Relaxed structures from a DFT study of C on Si's site near the interface of SiO2 on the polar faces of 4H-SiC

They can include metastable forms and reference structures, such as a clean host or a free molecule. Learned potentials proposed many of the starting structures, and made any amorphous part.

A periodic cell (C92H8O63Si119, charge +4), relaxed in r2SCAN:
282
Lattice="11.0972 0 0 -0.4268 11.089 0 -0.8096 0.6209 25.9901" pbc="T T T"
C 4.115 4.636 0.452
C 5.013 1.632 0.609
C 3.194 7.631 0.608
C 10.898 0.148 0.745
C 8.002 1.069 0.732
C 1.93 2.408 0.722
C 0.981 5.313 0.674
C 6.2 6.886 0.659
C 8.307 9.081 0.657
C 5.34 9.828 0.745
C 2.363 10.6 0.728
C 10.04 3.078 0.777
C 7.071 3.912 0.765
C 9.215 6.099 0.762
C 0.22 8.324 0.767
Si 2.79 5.869 1.134
Si 3.677 2.916 1.187
Si 5.771 5.157 1.268
Si 7.874 7.374 1.325
Si 4.901 8.101 1.303
Si 1.936 8.852 1.314
Si 7.053 10.354 1.267
Si 4.072 11.06 1.34
Si 1.503 0.692 1.362
Si 6.635 2.206 1.356
Si 0.632 3.596 1.365
Si 8.767 4.35 1.379
Si -0.194 6.637 1.416
Si 10.018 9.543 1.352
Si 9.674 1.393 1.489
C 3.658 2.91 3.128
C 2.776 5.852 3.095
C 1.501 0.692 3.242
C 6.627 2.171 3.23
C 0.649 3.627 3.241
C 8.765 4.383 3.247
C 5.756 5.133 3.171
C 7.906 7.346 3.205
C 4.905 8.089 3.19
C 1.934 8.828 3.206
C 10.029 9.545 3.234
C 7.062 10.332 3.177
C 4.07 11.053 3.22
C 9.632 1.409 3.32
C -0.195 6.593 3.259
Si 3.215 1.199 3.841
Si 5.333 3.412 3.829
Si 2.37 4.141 3.802
Si 7.46 5.621 3.84
Si 4.471 6.362 3.805
Si 1.528 7.097 3.832
Si 6.609 8.595 3.825
Si 6.194 0.452 3.857
Si 0.239 1.917 3.912
Si 8.326 2.659 3.885
Si 10.472 4.867 3.878
Si 9.604 7.836 3.876
Si 3.632 9.329 3.85
Si 0.647 10.052 3.866
Si 8.751 10.776 3.89
C 6.192 0.433 5.746
C 3.208 1.188 5.746
C 5.334 3.398 5.73
C 2.366 4.138 5.719
C 7.462 5.616 5.732
C 4.472 6.36 5.711
C 1.515 7.09 5.729
C 6.609 8.583 5.722
C 3.629 9.321 5.745
C 0.223 1.915 5.786
C 8.319 2.651 5.763
C 10.465 4.868 5.757
C 9.605 7.826 5.755
C 0.643 10.047 5.761
C 8.745 10.772 5.77
Si 1.506 0.682 6.399
Si 9.602 1.412 6.385
Si 6.607 2.153 6.375
Si 3.636 2.905 6.382
Si 0.662 3.644 6.377
Si 8.749 4.379 6.367
Si 5.75 5.126 6.354
Si 2.784 5.856 6.373
Si -0.193 6.594 6.365
Si 7.886 7.343 6.358
Si 4.905 8.08 6.366
Si 1.93 8.812 6.383
Si 10.034 9.547 6.395
Si 7.037 10.292 6.394
Si 4.06 11.039 6.388
C 8.742 4.376 8.247
C 5.738 5.128 8.24
C -0.199 6.599 8.243
C 7.874 7.35 8.235
C 1.494 0.686 8.29
C 9.589 1.407 8.261
C 6.593 2.142 8.26
C 3.628 2.901 8.283
C 0.657 3.645 8.261
C 2.773 5.858 8.274
C 4.899 8.08 8.263
C 1.921 8.812 8.275
C 10.024 9.552 8.28
C 7.026 10.295 8.286
C 4.049 11.036 8.286
Si 7.003 3.87 8.843
Si 9.178 6.13 8.83
Si 7.887 0.928 8.925
Si 4.897 1.662 8.949
Si 1.927 2.413 8.93
Si 10.05 3.123 8.858
Si 4.047 4.62 8.924
Si 1.07 5.363 8.916
Si 6.177 6.844 8.894
Si 3.204 7.578 8.922
Si 0.214 8.315 8.907
Si 8.31 9.06 8.91
Si 5.323 9.795 8.932
Si 2.349 10.534 8.922
Si -0.647 11.279 8.915
C 10.055 3.105 10.73
C 6.983 3.86 10.696
C 9.166 6.136 10.68
C 7.88 0.934 10.835
C 1.913 2.426 10.833
C 4.042 4.623 10.833
C 1.058 5.36 10.825
C 6.168 6.842 10.791
C 3.197 7.581 10.829
C 0.197 8.311 10.797
C 8.296 9.06 10.805
C 5.312 9.796 10.839
C 2.334 10.537 10.81
C -0.665 11.29 10.805
C 4.883 1.662 10.88
Si 8.714 4.386 11.118
Si 1.471 0.696 11.427
Si 5.765 5.112 11.415
Si -0.26 6.58 11.421
Si 7.876 7.32 11.409
Si 1.894 8.818 11.444
Si 10.007 9.561 11.421
Si 9.58 1.438 11.485
Si 6.604 2.178 11.482
Si 3.601 2.918 11.53
Si 0.604 3.645 11.478
Si 2.764 5.863 11.483
Si 4.897 8.075 11.493
Si 7.015 10.298 11.474
Si 4.02 11.015 11.517
C 8.763 4.32 12.843
C 1.479 0.687 13.271
C 5.829 5.076 13.291
C -0.283 6.538 13.316
C 7.908 7.265 13.296
C 1.878 8.803 13.312
C 10.013 9.56 13.283
C 9.581 1.446 13.443
C 6.624 2.176 13.411
C 0.571 3.635 13.404
C 2.791 5.865 13.386
C 4.921 8.052 13.427
C 7.018 10.282 13.36
C 4.018 10.982 13.439
C 3.587 2.925 13.484
Si 7.633 5.447 13.842
Si 8.352 2.885 13.929
Si 10.197 4.805 13.89
Si 1.414 7.087 13.938
Si 9.591 7.826 13.892
Si 0.605 10.065 13.915
Si 6.159 0.438 14.039
Si 3.148 1.159 14.019
Si 0.214 1.895 14.02
Si 5.345 3.417 14.014
Si 4.555 6.302 13.983
Si 6.653 8.531 14.002
Si 8.722 10.779 13.992
Si 2.237 4.205 14.079
Si 3.546 9.219 14.09
C 8.711 4.422 15.173
H 1.238 7.164 15.379
O 9.523 7.945 15.514
O 0.627 10.248 15.542
O 6.039 0.467 15.646
O 2.913 1.037 15.637
O 0.401 1.714 15.645
O 5.519 3.615 15.633
O 4.817 6.145 15.598
O 6.971 8.541 15.62
O 8.714 10.498 15.61
O 1.948 4.479 15.671
O 3.322 8.912 15.687
Si 1.449 0.593 16.245
Si 8.459 8.988 16.195
H 8.691 4.46 16.26
Si 5.167 4.886 16.591
Si 2.358 5.112 17.124
O 2.405 6.722 17.093
Si 6.199 0.673 17.245
Si 2.974 8.242 17.159
O 7.453 1.673 17.442
O 3.833 4.53 17.417
O 6.234 5.21 17.747
O 1.492 0.453 17.839
O 8.689 8.893 17.759
O 4.877 1.329 17.916
O 6.063 10.296 17.868
O 4.37 8.219 17.951
O 1.843 9.079 17.953
O 9.907 1.37 18.246
O 1.451 4.552 18.335
H -0.38 1.712 18.638
Si 8.509 2.088 18.582
O 8.688 3.703 18.642
Si 5.502 9.046 18.745
O 8.866 6.426 18.771
Si 1.314 10.299 18.884
Si 8.295 7.93 19
O 6.683 7.998 19.099
Si 4.492 2.115 19.294
O 2.929 2.544 19.271
Si 5.817 4.957 19.345
O 5.424 3.4 19.503
Si 1.856 3.669 19.647
Si 8.632 5.034 19.576
O -0.1 10.054 19.634
H 4.758 5.856 19.79
O 7.911 1.487 20.002
O 2.403 10.602 20.019
O 4.882 9.646 20.095
O 0.471 2.984 20.184
O 7.16 5.16 20.233
O 8.95 8.547 20.335
O 4.769 1.127 20.536
O 9.745 4.851 20.736
Si 9.993 9.666 20.832
Si 3.844 10.684 20.786
O 2.425 4.605 20.867
Si -0.525 3.598 21.327
Si 8.635 1.172 21.392
O 9.102 10.927 21.397
O 9.551 2.433 21.789
O 1.083 6.671 21.762
O -0.242 9.025 22.055
Si 1.676 5.215 22.166
O 3.906 10.325 22.331
O 7.342 1.094 22.546
O 0.428 4.197 22.517
Si 0.204 7.633 22.716
O 9.952 6.81 23.152
C 6.504 0.825 23.477
O 2.608 5.412 23.486
O 5.478 1.565 23.658
O 1.123 7.87 24.043
O 8.787 4.511 24.103
O 4.345 3.676 24.202
O 6.617 8.439 24.231
O 2.845 1.522 24.278
O 9.77 2.103 24.326
O 5.178 6.015 24.275
O 3.913 8.132 24.253
O 8.742 10.481 24.3
O 6.21 10.903 24.258
O 0.067 11.392 24.295
Si 9.568 5.921 24.418
O 2.341 10.072 24.359
Si 3.799 5.149 24.541
Si 4.253 2.176 24.702
Si 2.425 8.525 24.731
Si 5.333 7.556 24.77
Si 7.36 9.779 24.794
Si 10.125 0.62 24.87
Si 1.571 11.354 24.861
Si 8.805 3.183 25.045
O 7.444 2.192 25.332
O -0.128 5.72 25.272
O 8.546 6.833 25.327
H 1.022 3.04 25.616
H 4.476 10.449 25.64
H 6.296 4.516 25.661
H -0.608 8.889 25.661

A periodic cell (C92H8O63Si119), relaxed in r2SCAN:
282
Lattice="11.0972 0 0 -0.4268 11.089 0 -0.8096 0.6209 25.9901" pbc="T T T"
C 4.137 4.625 0.452
C 5.013 1.611 0.623
C 10.002 3.027 0.629
C 3.213 7.599 0.626
C 10.93 0.089 0.742
C 1.938 2.372 0.711
C 1.019 5.305 0.704
C 6.226 6.864 0.679
C 7.079 3.86 0.763
C 9.231 6.062 0.767
C 0.237 8.286 0.795
C 8.341 9.039 0.756
C 5.364 9.778 0.809
C 2.38 10.584 0.759
C 7.932 0.872 1.102
Si 2.809 5.833 1.149
Si 3.688 2.89 1.182
Si 0.629 3.563 1.298
Si 8.779 4.306 1.336
Si 5.792 5.121 1.267
Si 7.913 7.312 1.345
Si 4.914 8.051 1.333
Si 1.954 8.819 1.325
Si 1.524 0.66 1.375
Si 9.688 1.342 1.381
Si 6.629 2.158 1.352
Si -0.177 6.581 1.417
Si 10.051 9.494 1.396
Si 7.051 10.209 1.427
Si 4.095 11.027 1.36
C 3.657 2.88 3.125
C 2.786 5.819 3.107
C 1.507 0.659 3.25
C 0.638 3.589 3.196
C 8.775 4.334 3.219
C 5.766 5.096 3.173
C 7.913 7.297 3.229
C 4.911 8.043 3.219
C 1.944 8.795 3.219
C 4.079 11.018 3.24
C 9.625 1.369 3.269
C 6.632 2.126 3.25
C -0.193 6.559 3.269
C 10.044 9.51 3.266
C 7.055 10.247 3.3
Si 3.223 1.165 3.845
Si 5.334 3.378 3.828
Si 2.366 4.103 3.784
Si 7.476 5.57 3.837
Si 4.476 6.315 3.818
Si 1.531 7.056 3.833
Si 6.197 0.403 3.892
Si 0.241 1.883 3.883
Si 8.339 2.618 3.87
Si 10.476 4.828 3.861
Si 9.616 7.788 3.888
Si 6.614 8.511 3.88
Si 3.641 9.286 3.865
Si 0.661 10.014 3.879
Si 8.766 10.732 3.904
C 3.209 1.158 5.748
C 5.335 3.365 5.729
C 2.36 4.104 5.705
C 10.465 4.834 5.744
C 7.468 5.575 5.731
C 4.476 6.323 5.721
C 1.516 7.058 5.731
C 6.19 0.403 5.769
C 0.216 1.883 5.765
C 8.323 2.616 5.752
C 9.606 7.793 5.766
C 6.61 8.533 5.762
C 3.633 9.287 5.758
C 0.648 10.015 5.769
C 8.752 10.745 5.779
Si 1.502 0.656 6.393
Si 9.601 1.384 6.383
Si 6.608 2.126 6.377
Si 3.631 2.878 6.377
Si 0.657 3.615 6.364
Si 8.752 4.346 6.364
Si 5.753 5.096 6.357
Si 2.781 5.824 6.371
Si -0.194 6.563 6.364
Si 7.89 7.303 6.373
Si 4.9 8.044 6.385
Si 1.93 8.782 6.389
Si 10.035 9.517 6.4
Si 7.037 10.258 6.404
Si 4.055 11.011 6.398
C 0.655 3.618 8.243
C 8.743 4.347 8.239
C 5.741 5.1 8.24
C -0.2 6.57 8.238
C 7.875 7.317 8.243
C 1.491 0.661 8.28
C 9.587 1.382 8.251
C 6.594 2.119 8.257
C 3.628 2.876 8.275
C 2.772 5.828 8.269
C 4.896 8.05 8.274
C 1.919 8.784 8.277
C 10.022 9.523 8.28
C 7.025 10.267 8.289
C 4.047 11.009 8.289
Si 10.048 3.098 8.847
Si 7.004 3.848 8.844
Si 9.176 6.102 8.833
Si 7.882 0.907 8.919
Si 4.893 1.642 8.944
Si 1.921 2.394 8.916
Si 4.045 4.598 8.919
Si 1.064 5.338 8.907
Si 6.175 6.818 8.9
Si 3.197 7.552 8.923
Si 0.208 8.29 8.904
Si 8.305 9.034 8.913
Si 5.317 9.772 8.936
Si 2.343 10.512 8.919
Si -0.655 11.256 8.905
C 10.049 3.09 10.704
C 6.984 3.839 10.694
C 9.165 6.112 10.679
C 7.873 0.913 10.824
C 1.91 2.408 10.814
C 4.04 4.602 10.827
C 1.055 5.343 10.813
C 6.166 6.819 10.796
C 3.193 7.559 10.826
C 0.194 8.29 10.792
C 8.289 9.038 10.804
C 5.307 9.774 10.842
C 2.333 10.518 10.805
C -0.67 11.267 10.789
C 4.881 1.642 10.874
Si 8.732 4.348 11.113
Si 1.473 0.673 11.397
Si 9.579 1.416 11.448
Si 0.603 3.623 11.443
Si 5.771 5.082 11.409
Si -0.257 6.557 11.409
Si 7.881 7.291 11.405
Si 1.897 8.793 11.428
Si 10.006 9.536 11.4
Si 6.605 2.152 11.469
Si 3.599 2.894 11.506
Si 2.767 5.838 11.469
Si 4.898 8.047 11.485
Si 7.013 10.276 11.466
Si 4.023 10.992 11.508
C 8.728 4.336 12.835
C 1.464 0.683 13.238
C 5.808 5.069 13.291
C -0.296 6.535 13.312
C 7.891 7.265 13.3
C 1.869 8.796 13.3
C 9.997 9.553 13.262
C 9.563 1.444 13.405
C 6.612 2.166 13.402
C 0.555 3.634 13.371
C 2.779 5.855 13.378
C 4.905 8.041 13.428
C 7.001 10.281 13.36
C 4.012 10.979 13.445
C 3.573 2.914 13.465
Si 7.629 5.43 13.82
Si 0.197 1.892 13.94
Si 8.35 2.871 13.892
Si 10.189 4.788 13.857
Si 1.411 7.073 13.911
Si 9.582 7.817 13.874
Si 0.596 10.053 13.857
Si 6.157 0.434 14.045
Si 3.136 1.146 13.98
Si 5.339 3.399 13.983
Si 2.229 4.186 14.038
Si 4.553 6.283 13.97
Si 6.644 8.52 13.98
Si 8.717 10.772 13.951
Si 3.542 9.208 14.066
C 8.721 4.39 15.162
H 1.239 7.157 15.355
O 9.503 7.954 15.505
O 0.592 10.258 15.482
O 2.876 1.048 15.604
O 0.351 1.741 15.576
O 5.502 3.581 15.616
O 1.948 4.464 15.646
O 4.818 6.12 15.6
O 6.945 8.553 15.61
O 8.705 10.508 15.581
O 6.052 0.51 15.673
O 3.327 8.915 15.678
Si 1.389 0.617 16.149
H 8.713 4.414 16.25
Si 8.434 9.003 16.163
Si 5.159 4.846 16.573
Si 2.364 5.105 17.085
O 2.448 6.71 17.074
Si 2.906 8.269 17.133
Si 6.149 0.73 17.279
O 3.823 4.497 17.407
O 7.394 1.73 17.551
O 1.342 0.483 17.735
O 8.631 8.938 17.737
O 6.214 5.141 17.757
O 1.625 9.023 17.786
O 4.829 1.399 17.944
O 5.974 10.363 17.942
O 4.218 8.36 18.059
O 9.836 1.402 18.3
O 1.443 4.584 18.308
H -0.417 1.721 18.63
Si 8.467 2.155 18.672
O 8.69 3.775 18.688
Si 1.232 10.303 18.712
O 8.792 6.527 18.833
Si 5.399 9.138 18.848
Si 8.216 8.04 19.013
O 6.603 8.072 19.109
O 2.88 2.579 19.317
Si 4.433 2.094 19.371
Si 5.775 4.928 19.353
O 2.527 10.649 19.547
O 5.365 3.391 19.602
Si 1.842 3.744 19.647
Si 8.593 5.114 19.609
O -0.099 10.125 19.614
H 4.726 5.861 19.75
O 7.906 1.628 20.125
O 0.444 3.11 20.2
O 7.109 5.178 20.25
O 8.874 8.728 20.317
O 4.867 9.674 20.258
O 4.661 1.096 20.61
O 2.43 4.721 20.829
O 9.726 4.985 20.759
Si 9.972 9.804 20.817
Si 3.635 10.65 20.757
Si -0.522 3.743 21.355
O 9.161 11.095 21.414
Si 8.632 1.315 21.531
O 1.152 6.808 21.78
O 9.573 2.594 21.857
O -0.251 9.131 22.003
O 2.963 10.216 22.091
Si 1.731 5.339 22.157
O 0.473 4.341 22.507
O 7.456 1.136 22.693
Si 0.259 7.793 22.706
O 10.024 6.969 23.173
O 2.694 5.489 23.457
O 5.513 1.452 23.85
C 6.887 1.404 23.917
O 9.079 4.575 23.933
O 1.152 8.087 24.029
O 4.378 3.708 24.215
O 3.927 8.087 24.245
O 2.861 1.587 24.307
O 9.816 1.98 24.333
O 5.258 6.057 24.293
O 6.517 8.701 24.28
O 8.906 10.294 24.344
O 0.167 11.31 24.3
Si 9.676 6.02 24.409
O 7.345 2.618 24.488
Si 3.86 5.189 24.545
O 2.607 10.152 24.561
Si 4.309 2.193 24.713
Si 8.875 3.218 24.789
Si 5.37 7.614 24.799
Si 2.492 8.58 24.767
O 6.735 11.439 24.826
Si 7.415 9.922 24.917
Si 1.664 11.373 24.892
Si 9.787 11.595 24.875
O -0.033 5.812 25.254
O 8.513 6.773 25.292
H 1.058 2.969 25.605
H 6.29 4.452 25.66
H -0.605 8.872 25.69
H 4.584 10.437 25.706

A periodic cell (C92H8O63Si119, charge +1, net moment 1 μB), relaxed in r2SCAN:
282
Lattice="11.0972 0 0 -0.4268 11.089 0 -0.8096 0.6209 25.9901" pbc="T T T"
C 4.125 4.637 0.462
C 5.02 1.633 0.626
C 3.2 7.634 0.617
C 8.007 1.066 0.749
C 1.939 2.404 0.733
C 1.001 5.325 0.707
C 6.202 6.887 0.674
C 8.314 9.076 0.676
C 2.372 10.593 0.739
C 10.906 0.146 0.758
C 10.052 3.082 0.787
C 7.083 3.914 0.776
C 9.215 6.108 0.794
C 0.221 8.32 0.781
C 5.349 9.826 0.76
Si 2.794 5.858 1.146
Si 3.683 2.914 1.206
Si 5.785 5.151 1.284
Si 7.888 7.354 1.342
Si 4.91 8.097 1.321
Si 1.936 8.84 1.331
Si 7.066 10.347 1.286
Si 1.514 0.69 1.377
Si 6.655 2.206 1.371
Si 0.652 3.603 1.374
Si 8.779 4.356 1.393
Si -0.187 6.614 1.422
Si 10.031 9.534 1.37
Si 4.085 11.053 1.359
Si 9.683 1.393 1.499
C 3.664 2.912 3.137
C 2.785 5.854 3.103
C 1.507 0.69 3.25
C 6.632 2.174 3.24
C 0.656 3.628 3.248
C 5.763 5.134 3.181
C 7.906 7.348 3.219
C 4.909 8.09 3.201
C 1.938 8.827 3.215
C 10.032 9.545 3.245
C 7.066 10.333 3.188
C 4.074 11.053 3.23
C 9.637 1.409 3.325
C 8.771 4.383 3.257
C -0.192 6.595 3.272
Si 5.344 3.41 3.841
Si 2.378 4.14 3.811
Si 4.479 6.358 3.816
Si 1.529 7.089 3.839
Si 6.619 8.589 3.837
Si 6.203 0.45 3.867
Si 3.222 1.197 3.852
Si 0.247 1.916 3.919
Si 8.335 2.658 3.895
Si 10.481 4.866 3.887
Si 7.47 5.619 3.851
Si 9.613 7.827 3.883
Si 3.638 9.323 3.861
Si 0.653 10.046 3.876
Si 8.76 10.772 3.899
C 5.338 3.399 5.737
C 2.371 4.14 5.722
C 7.466 5.616 5.738
C 4.478 6.361 5.718
C 1.519 7.089 5.734
C 6.613 8.583 5.731
C 6.195 0.435 5.752
C 3.212 1.19 5.752
C 0.227 1.914 5.789
C 8.323 2.651 5.768
C 10.47 4.867 5.762
C 9.608 7.825 5.762
C 3.632 9.321 5.752
C 0.646 10.046 5.766
C 8.748 10.772 5.774
Si 1.507 0.685 6.404
Si 9.603 1.413 6.39
Si 6.61 2.156 6.382
Si 3.638 2.909 6.388
Si 0.665 3.646 6.381
Si 8.752 4.381 6.375
Si 5.753 5.13 6.362
Si 2.787 5.859 6.379
Si -0.192 6.596 6.371
Si 7.888 7.346 6.366
Si 4.907 8.083 6.374
Si 1.931 8.814 6.389
Si 10.034 9.548 6.401
Si 7.038 10.294 6.4
Si 4.061 11.042 6.394
C 8.746 4.375 8.248
C 5.743 5.128 8.244
C -0.197 6.599 8.245
C 7.877 7.349 8.24
C 1.496 0.685 8.29
C 9.592 1.407 8.258
C 6.597 2.143 8.262
C 3.631 2.901 8.284
C 0.661 3.645 8.257
C 2.776 5.857 8.276
C 4.902 8.079 8.268
C 1.923 8.812 8.278
C 10.026 9.551 8.282
C 7.029 10.295 8.289
C 4.051 11.036 8.288
Si 7.006 3.874 8.847
Si 9.177 6.13 8.834
Si 7.887 0.932 8.924
Si 4.897 1.666 8.947
Si 1.925 2.417 8.927
Si 10.053 3.123 8.855
Si 4.048 4.624 8.924
Si 1.068 5.364 8.914
Si 6.178 6.846 8.898
Si 3.203 7.58 8.922
Si 0.212 8.317 8.907
Si 8.309 9.062 8.912
Si 5.322 9.798 8.933
Si 2.348 10.538 8.922
Si -0.65 11.281 8.913
C 10.054 3.108 10.715
C 6.989 3.86 10.699
C 9.168 6.132 10.682
C 7.881 0.933 10.833
C 1.914 2.424 10.829
C 4.045 4.621 10.833
C 1.059 5.36 10.822
C 6.172 6.84 10.797
C 3.199 7.58 10.828
C 0.199 8.31 10.798
C 8.298 9.059 10.807
C 5.314 9.795 10.841
C 2.336 10.537 10.81
C -0.663 11.287 10.803
C 4.887 1.661 10.878
Si 8.737 4.367 11.117
Si 1.478 0.69 11.414
Si 5.776 5.103 11.41
Si -0.252 6.575 11.408
Si 7.887 7.311 11.403
Si 1.902 8.812 11.43
Si 10.014 9.556 11.409
Si 9.588 1.436 11.461
Si 6.61 2.173 11.468
Si 3.605 2.911 11.51
Si 0.608 3.638 11.455
Si 2.771 5.856 11.468
Si 4.904 8.068 11.481
Si 7.022 10.293 11.463
Si 4.026 11.01 11.502
C 8.734 4.349 12.841
C 1.472 0.692 13.267
C 5.813 5.085 13.297
C -0.288 6.546 13.311
C 7.898 7.28 13.3
C 1.875 8.808 13.306
C 10.007 9.567 13.278
C 9.574 1.458 13.433
C 6.617 2.181 13.407
C 0.561 3.641 13.396
C 2.783 5.867 13.38
C 4.912 8.057 13.429
C 7.013 10.29 13.36
C 4.015 10.99 13.436
C 3.579 2.925 13.475
Si 7.636 5.446 13.822
Si 8.357 2.886 13.899
Si 10.195 4.802 13.863
Si 1.416 7.083 13.908
Si 9.592 7.825 13.869
Si 0.607 10.061 13.883
Si 6.162 0.44 14.011
Si 3.148 1.156 13.99
Si 0.21 1.897 13.981
Si 5.343 3.414 13.984
Si 2.239 4.197 14.04
Si 4.553 6.3 13.96
Si 6.654 8.53 13.98
Si 8.725 10.784 13.963
Si 3.55 9.22 14.054
C 8.723 4.41 15.168
H 1.245 7.165 15.353
O 9.524 7.949 15.504
O 0.626 10.243 15.524
O 6.038 0.479 15.64
O 2.912 1.042 15.626
O 0.386 1.72 15.626
O 5.495 3.599 15.626
O 4.794 6.146 15.599
O 6.961 8.55 15.617
O 8.713 10.506 15.598
O 1.974 4.462 15.659
O 3.326 8.926 15.678
Si 1.439 0.598 16.191
Si 8.456 8.993 16.158
H 8.713 4.44 16.255
Si 5.16 4.878 16.56
Si 2.368 5.106 17.092
O 2.405 6.717 17.097
Si 2.953 8.243 17.114
Si 6.178 0.68 17.223
O 3.841 4.537 17.435
O 7.413 1.688 17.487
O 6.232 5.188 17.733
O 8.674 8.893 17.738
O 1.455 0.456 17.801
O 4.853 1.311 17.933
O 1.803 9.061 17.92
O 6.044 10.31 17.876
O 4.324 8.243 17.967
O 9.867 1.329 18.304
O 1.452 4.563 18.318
H -0.392 1.735 18.54
Si 8.483 2.082 18.612
O 8.695 3.693 18.673
Si 5.489 9.046 18.719
O 8.854 6.428 18.778
Si 1.26 10.289 18.816
Si 8.281 7.937 18.971
O 6.664 7.997 19.081
Si 4.469 2.123 19.288
O 2.91 2.554 19.279
Si 5.804 4.949 19.318
O 5.415 3.391 19.52
Si 1.847 3.699 19.636
Si 8.62 5.038 19.585
O -0.124 10.045 19.618
H 4.747 5.848 19.77
O 7.885 1.493 20.041
O 2.365 10.594 19.955
O 4.886 9.642 20.101
O 0.461 3.018 20.172
O 7.139 5.159 20.222
O 8.916 8.559 20.319
O 4.71 1.126 20.552
Si 3.801 10.68 20.674
O 9.726 4.867 20.753
Si 9.974 9.66 20.825
O 2.423 4.625 20.86
Si -0.526 3.616 21.331
Si 8.637 1.179 21.419
O 9.098 10.928 21.398
O 9.567 2.437 21.785
O 1.082 6.676 21.773
O -0.254 9.01 22.034
Si 1.687 5.223 22.178
O 3.837 10.184 22.239
O 0.44 4.199 22.512
O 7.363 1.123 22.58
Si 0.199 7.632 22.736
O 9.955 6.811 23.173
C 6.526 0.846 23.521
O 2.625 5.412 23.485
O 5.475 1.558 23.669
O 1.134 7.898 24.037
O 8.815 4.506 24.102
O 4.341 3.676 24.204
O 6.6 8.461 24.232
O 2.861 1.513 24.283
O 9.782 2.099 24.332
O 5.173 6.024 24.277
O 3.918 8.14 24.259
O 2.364 10.085 24.337
O 8.747 10.484 24.308
O 6.224 10.91 24.273
O 0.077 11.387 24.306
Si 9.575 5.927 24.461
Si 3.802 5.15 24.573
Si 4.253 2.187 24.744
Si 5.336 7.558 24.802
Si 2.434 8.536 24.759
Si 7.376 9.772 24.831
Si 10.135 0.62 24.898
Si 1.579 11.351 24.89
Si 8.821 3.187 25.065
O 7.454 2.199 25.329
O -0.111 5.707 25.272
O 8.517 6.825 25.323
H 1.033 3.036 25.628
H 6.309 4.52 25.672
H -0.609 8.891 25.676
H 4.483 10.451 25.657
